DFT results

compound	symmetry	case	method	result
As$_{2}$Sc$_{3}$Se	#12	Immm configuration	MACE-MPA-0 (machine-learned potential)	volume 20.6 A^3/atom
FeCoIn	P63/mmc	-	WC	magnetic moment per atom 1.14 μ_B/atom
S$_{2}$Se$_{4}$TaZr$_{2}$	#156	lattice parameters set to TaMo$_{2}$S$_{2}$Se$_{4}$ values	r2SCAN-L	average DOS within approximately ±0.2 eV of the Fermi level 0.470 states/eV per atom
Au$_{4}$LaPb$_{3}$	#123	-	PET-OMAD-S (machine-learned potential)	formation enthalpy -0.18 eV/atom